formula  case  theory  remark  log10 of the equilibrium fractional coverage by the intact molecule, ignoring reactions (250 °C)
amorphous SiO2 with 4.1 OH per nm²  tricarbonyl(trimethylenemethane)ruthenium adsorbed on a full inhibitor layer of (dimethylamino)trimethylsilane (bound by SiMe3(NMe2) + H* → SiC3H9* + C2H7N; 2.8 per nm²), 1.45 nm² cell, gas at 10 Pa  transition-state theory on rev-vdW-DF2//r2SCAN+rVV10  not checked against measurements; one patch of a glass that a learned potential made; the slab has a lower form; with estimated vibrations  -10.1